Simulation summary

Fe2Sr2OS2Cl2 (I4/mmm), ε = +2% along [001], all other strain components zero by GGA-PBEsol -> density of electronic states g(E) within roughly 0.2 eV on either side of the Fermi level 0.394 states/eV per atom, near-EF spin polarization -72.88 %, highest spin magnetic moment among all atomic sites 3.361 μB, ΔE vs. the undeformed cell 2.028 meV/atom, σ_uniaxial (tensile > 0) 1.804 GPa
ordered HgS0.25Se0.5Te0.25 (P2/m) by HISS (remark: doubtful) -> density of electronic states g(E) within roughly 0.2 eV on either side of the Fermi level 0.352 states/eV per atom